First-principles data

With DFT (PBE), we obtain for GaN (gallium(III) nitride) (+3% isotropic strain within the (0001) plane) a strain normal to the (0001) plane of -1.296 %. With DFT (PBEsol), we obtain for Ba2BiTaO6 (space group R-3) (+0.8% biaxial strain in the (0001) plane) a strain normal to the (0001) plane of -0.785 %. Calculations on Cu₆Zn (space group R3̄m, rhombohedral) (-1.5% isotropic strain within the (0001) plane) with DFT (PBEsol) yield a strain normal to the (0001) plane of 1.132 %. With DFT (PBEsol), we obtain for Zr₂AgC (space group P6₃/mmc, hexagonal) (-1% isotropic strain within the (0001) plane) a strain normal to the (0001) plane of 0.731 %.